Computed values

PdMnO2 (R-3m)
functional: HSE
largest spin moment on one atom: 3.712 μB